r2SCAN shifted to the HSE06 gap predicts that Mg2SbH (space group P2_1/m) has a n(0) of 2.73, a clamped-ion dielectric permittivity ε(∞) of 7.47, a refractive index at a wavelength of 589 nm of 3.12, a Δn(λ → ∞) of 0.352, a refractive-index anisotropy at 589 nm of 0.527 and a threshold energy for direct absorption of 1 per micrometer of 2.63 eV. r2SCAN shifted to the HSE06 gap predicts that Cu15Nb2V3Se20 (space group P-42m) has a n(0) of 2.79, a clamped-ion dielectric permittivity ε(∞) of 7.79, a refractive index at a wavelength of 589 nm of 3.37, a Δn(λ → ∞) of 0.003, a refractive-index anisotropy at 589 nm of 0.025 and a threshold energy for direct absorption of 1 per micrometer of 2.24 eV. r2SCAN+rVV10 shifted to the HSE06 gap gives NH4CaBr3 (space group Pnma) a n(0) of 1.75, a clamped-ion dielectric permittivity ε(∞) of 3.08, a refractive index at a wavelength of 589 nm of 1.78, a Δn(λ → ∞) of 0.006, a refractive-index anisotropy at 589 nm of 0.006 and an Abbe value of 36. r2SCAN+rVV10 shifted to the HSE06 gap predicts that Rb2LiLaBr6 (space group P21/c) has a n(0) of 1.75, a clamped-ion dielectric permittivity ε(∞) of 3.06, a refractive index at a wavelength of 589 nm of 1.78, a Δn(λ → ∞) of 0.005, a refractive-index anisotropy at 589 nm of 0.006 and an Abbe value of 35. r2SCAN+U shifted to the HSE06 gap predicts that Li2MoOF5 (space group Cm) has a n(0) of 1.70, a clamped-ion dielectric permittivity ε(∞) of 2.89, a refractive index at a wavelength of 589 nm of 1.73, a Δn(λ → ∞) of 0.269, a refractive-index anisotropy at 589 nm of 0.299 and an Abbe value of 32. r2SCAN+rVV10 shifted to the HSE06 gap gives Cs4NpBr7 (space group C2/m) a n(0) of 1.66, a clamped-ion dielectric permittivity ε(∞) of 2.76, a refractive index at a wavelength of 589 nm of 1.69, a Δn(λ → ∞) of 0.020, a refractive-index anisotropy at 589 nm of 0.025 and an Abbe value of 35. r2SCAN+rVV10 shifted to the HSE06 gap predicts that RbPaBr5 (space group C2/c) has a n(0) of 1.77, a clamped-ion dielectric permittivity ε(∞) of 3.13, a refractive index at a wavelength of 589 nm of 1.80, a Δn(λ → ∞) of 0.058, a refractive-index anisotropy at 589 nm of 0.063 and an Abbe value of 35. r2SCAN+rVV10 shifted to the HSE06 gap predicts that Li2SrCaBi2 (space group P-3m1) has a n(0) of 3.26, a clamped-ion dielectric permittivity ε(∞) of 10.6, a refractive index at a wavelength of 589 nm of 4.23, a Δn(λ → ∞) of 0.190, a refractive-index anisotropy at 589 nm of 0.140 and a threshold energy for direct absorption of 1 per micrometer of 1.27 eV.